HSE06 ΔSCF on r2SCAN+rVV10 geometries run on bare wurtzite ZnO(10-10), surface Zn atom (bonded to 3 O, and to O of the adsorbate; level with the adsorbate-free surface's top heavy atom; Zn-O 1.90 to 1.99 Å, Zn-adsorbate O 1.98 Å) beside reacted HCOOH (split into CHO2 (on Zn) and H (on O)), coverage 0.75 per nm² (remark: other products may be lower) finished: Zn 2p3/2 binding energy shift relative to the substrate peak = 0.02 eV
RPBE ΔSCF on r2SCAN+rVV10 geometries run on 0.5 ML O(3-fold hollow)/W(110)-(2×1), Zn atom (in C2H5Zn; bonded to C, and to 3 W of the surface) of the adsorbed product of the step ZnEt2 → ZnEt* + Et*, θ = 0.88 nm⁻² (remark: not checked against measurements; the product may have lower forms) finished: work-function-corrected Zn 2p3/2 core-level shift relative to Zn bonded to 2 C in gaseous ZnEt2 (adsorbate-free surface Φ added) = -2.03 eV
PBEsol ΔSCF on r2SCAN+rVV10 geometries run on (0001) face of beta-Si3N4 bearing 6.0 OH and 6.0 NH species per square nanometre, Zn atom (in C2H5Zn; bonded to C, and to O of the surface) of the adsorbed product of the step O-H* + ZnEt2 → O-ZnEt* + C2H6, θ = 0.67 nm⁻² (remark: not checked against measurements; the surface is metastable, as it has a lower form; the product may have lower forms) finished: Zn 2p3/2 core-level shift vs. Zn bonded to 2 C in gas-phase diethylzinc = 0.07 eV
PBEsol ΔSCF on r2SCAN+rVV10 geometries run on (2×1)-reconstructed Si(100) surface with each dimer atom capped by one Cl, Zn atom (in CH3Zn; bonded to C, and to Cl of the surface) of reacted ZnMe2 (split into CH3ClZn (with Cl from the slab, with no bond to the surface) and CH3 (on Si)), θ = 0.85 nm⁻² (remark: not checked against measurements; other products may be lower) finished: core-level Zn 2p3/2 binding-energy shift (relative to Zn bonded to 2 C in gaseous ZnMe2) = -0.26 eV
r2SCAN ΔSCF on r2SCAN+rVV10 geometries run on bare zinc-blende ZnS(110), surface Zn atom (bonded to 3 S, and to N of the adsorbate; 0.2 Å below the adsorbate-free surface's top heavy atom) beside intact adsorbed pyridine, θ = 0.82 nm⁻² (remark: its lab check passed, but had no case like this) finished: Zn 2p3/2 binding energy shift relative to the substrate peak = -0.29 eV, ΔBE_initial(Zn 2p3/2) vs. substrate peak = -0.53 eV, final-state contribution to the Zn 2p3/2 core-level shift relative to the substrate peak = 0.24 eV